First-principles data

Compound & Space group & System & Theory & Result \\
\hline
MgS$_{3}$Y$_{2}$ & - & (100) surface slab, about 8 Å thick ({110} on the underlying cubic axes), with Sc for the outermost Y & HSE06 & density of states within about 0.2 eV of the Fermi level 0.407 states/eV per atom \\
CaCu4Zn2 & I4/mmm & (101) surface, 7.8 Å film & WC & density of states within about 0.2 eV of the Fermi level 0.420 states/eV per atom \\
Al$_{8}$Co$_{3}$Cu$_{2}$ & Cmmm, no. 65 & (110)-oriented surface, 6.5 Å film & r²SCAN+rVV10 & density of states within about 0.2 eV of the Fermi level 0.533 states/eV per atom \\
Ag$_{3}$InSn$_{2}$ & Cmcm, no. 63 & (010)-oriented surface, 4.3 Å film & LDA & density of states within about 0.2 eV of the Fermi level 0.480 states/eV per atom \\
MnNi4Ge & - & (100) film, about 11 Å thick (on the ordered crystal's own axes), with Fe for the outermost Ni & HSE06 & density of states within about 0.2 eV of the Fermi level 0.229 states/eV per atom; spin polarisation near the Fermi level 17.93 %; largest spin moment on one atom 3.829 μB \\
Al$_{2}$CoNi$_{2}$Ti & Cmmm, no. 65 & (010)-oriented surface, 12.4 Å film & optPBE-vdW & density of states within about 0.2 eV of the Fermi level 0.496 states/eV per atom \\
AsHfPTi & P$\bar{3}$m1, no. 164 & (11$\bar{2}$0)-oriented surface, 5.4 Å film & r2SCAN & density of states within about 0.2 eV of the Fermi level 0.437 states/eV per atom \\
Ga$_{3}$RhSn$_{2}$Y$_{3}$ & - & (10$\bar{1}$0) surface slab, about 12 Å thick (on the ordered crystal's own axes), with Si for the outermost Sn & PBEsol & density of states within about 0.2 eV of the Fermi level 0.376 states/eV per atom \\